formula, symmetry, theory, calculated least direct gap [eV], calculated band gap with spin-orbit coupling [eV], calculated least direct gap with spin-orbit coupling [eV]
K2Tl2SnO6, C2/m, HSE, 2.51, 2.46, 2.50